First-principles data

MgSi12C12 (No. 187) / r²SCAN / formation energy: -0.25 eV/atom
PtCuAs (No. 12) / r²SCAN / formation energy: -0.08 eV/atom
YNiBeB (No. 63) / r²SCAN / formation energy: -0.34 eV/atom
Ge3SiS8 (Cc) / optB86b-vdW / formation energy: -0.41 eV/atom
Cu(BF4)F (No. 14) / r²SCAN / formation energy: -2.51 eV/atom
krypton difluoride (No. 139) / PBE0 / formation energy: 0.05 eV/atom [observed: KrF2 (solid): formation enthalpy = 20 kJ/mol (298 K)]
Fe5TiO9 (P3c1) / r²SCAN / formation energy: -1.97 eV/atom
NaLi5P2 (No. 123) / r2SCAN+rVV10 / formation energy: -0.70 eV/atom
Y2O2Se (P-3m1) / r2SCAN+rVV10 / formation energy: -3.47 eV/atom
Ti2CuAl5 (No. 47) / GGA-PBEsol / formation energy: -0.42 eV/atom
CsAl3Si (No. 62) / r²SCAN / formation energy: 0.04 eV/atom
MgZnGeO4 (P4122) / HSE06 / formation energy: -2.05 eV/atom
Pt3Ge2 (No. 164) / GGA-PBEsol / formation energy: -0.34 eV/atom
BaTaO3 (No. 221) / GGA-PBEsol / formation energy: -2.99 eV/atom
KNaLi2Mg2Si2S8 (No. 29) / r2SCAN+rVV10 / formation energy: -1.33 eV/atom
Rb3CuO2F2 (No. 63) / r2SCAN+rVV10 / formation energy: -2.01 eV/atom